compound & symmetry & functional & result \\
\hline
TaTi2Mo9 & Immm & EAM (force field) & bulk modulus 224 GPa \\
Mn2FeSn & F-43m & PET-OMat-S (machine-learned potential) & formation energy 0.1 eV per atom \\